Simulation summary

crystal; symmetry; system; method; remark; result
Na4AgCl5; C2/m, #12; sulfur atom occupying a chlorine lattice site (site 3 of 3), 1 in 15; DFT (PBE); -; "net spin moment of the cell 0.999 μB; largest spin moment on one atom 0.200 μB"
rocksalt LaSb; -; (001) surface, 9.8 Å film; rev-vdW-DF2; doubtful; density of states within about 0.2 eV of the Fermi level 0.117 states/eV per atom
fcc Sn; -; (111) surface, 8.2 Å film; DFT (PBE); -; density of states within about 0.2 eV of the Fermi level 0.584 states/eV per atom
Si4GeC3; P-43m, #215; neutral antisite germanium on the silicon sublattice, 32-atom cell, from the pure elements; DFT (PBE); doubtful: it includes the strain energy of another functional's geometry; defect formation energy 0.90 eV
Ti2CrN3; P-3m1, #164; tungsten atom occupying a titanium lattice site, 25% W; DFT (PBE); -; "lattice constant a 2.992 Å; lattice constant c 7.317 Å; mean distance from the doped site to its 6 nearest neighbours 2.175 Å; change in volume per atom 1.394 %"
Cu2FeSnS4; Fmm2, #42; antimony atom occupying a tin lattice site, 1 in 4; DFT (PBEsol); doubtful; "net spin moment of the cell 0.183 μB; largest spin moment on one atom 2.915 μB"
HfTe2; C2/m, #12; -; r²SCAN+rVV10; -; density of states within about 0.4 eV of the Fermi level 0.226 states/eV per atom
Ga2Al2Sb3As; Fmm2, #42; -; DFT (PBE); -; energy of formation -0.22 eV/atom
PbSnSSe; R3m, #160; -; DFT (PBEsol); -; "lattice constant a 4.185 Å; lattice constant c 20.50 Å; density 7.000 g/cm³; mean distance to the nearest neighbour 2.923 Å; shortest distance between two atoms 2.887 Å"
W2Se3Te; -; 2D sheet; DFT (r2SCAN); -; hole mass (harmonic mean over directions) 0.432 m_e
Li3PSe4; I-42m; Pb substituting for Li (site 2 of 2), 1 in 12; DFT (r2SCAN); doubtful: it includes the strain energy of another functional's geometry; substitution energy 3.13 eV
GeCrTe3; -; 2D sheet; DFT (PBEsol); -; electron affinity 4.69 eV
SnSb2Te4; R-3m, #166; 2D sheet, 1 layer; DFT (LDA); -; ionization energy 5.00 eV
KHgAs; P63/mmc, #194; gallium atom occupying a mercury lattice site, 1 in 8; DFT (PBEsol); doubtful: the moment doesn't fit the electron count, so bands are partly filled on this k-mesh; "net spin moment of the cell 0.551 μB; largest spin moment on one atom 0.047 μB"
LiBS2; I-42d, #122; -; DFT (PBEsol); -; energy of formation -0.85 eV/atom
Ru3Co2NiAl6; P-3m1; (10-10) surface, 10.7 Å film; DFT (PBEsol); -; net moment 0.06 μB/atom